{"formula": "vacuum-separated ZrO2 (110) slab containing 6 cation planes and constructed from the tetragonal structure (space group P42/nmc)", "case": "indexing cell 3.6 Å × 3.6 Å × 5.2 Å, O-to-NH substitution density of 1 per 26 Å² per side", "xc": "r2SCAN+rVV10", "remark": "not checked against measurements; it may have no barrier to the lower form; only metastable", "average metal–NH bond length of surface μ_2-NH [Å]": 2.15, "mean Bader charge q_B of surface NH species shared by 2 metal centres [e]": -1.17, "mean cation–O bond length for 2-coordinate O at the surface [Å]": 2.03, "average Bader charge of 2-fold coordinated surface O [e]": -1.27, "mean cation–O bond length for 4-coordinate O at the surface [Å]": 2.24, "average Bader charge of 4-fold coordinated surface O [e]": -1.35}